Simulation summary

Q: What does r2SCAN+rVV10 give for chalcopyrite In0.5Ga0.5P?
A: The incompressibility is 80 GPa.